Computed values

r²SCAN predicts that Al2NbTi (P4/mmm) ((1,1) superlattice) has a bulk modulus B of 137 GPa.